Task: estimate the ωB97M-V//r2SCAN+rVV10 with a CCSD(T) cluster correction result for the reaction O-Mo(NMe2)3* + H2O → O-Mo(NMe2)2(OH)* + HNMe2 (co-reactant's ligand exchange; following O-H* + Mo(NMe2)4 → O-Mo(NMe2)3* + HNMe2; the grafted Mo is bonded to one O of the surface) on α-cristobalite SiO₂(101) with single silanols (one OH per surface Si) at 4.9 per nm² (in-plane supercell area 1.63 nm²) (remark: not checked against measurements; a structure isn't fully relaxed).
Answer: reaction energy from separated reactants to adsorbed products, before desorption -0.77 eV and ΔE_des of the gaseous product 1.04 eV

Task: estimate the rev-vdW-DF2 result for the reaction AlH3* + CuCl* → AlH3Cl* + Cu* on Cu(111) (remark: this method puts whole depositions too far uphill).
Answer: ΔEr (each adsorbed species calculated separately) -0.37 eV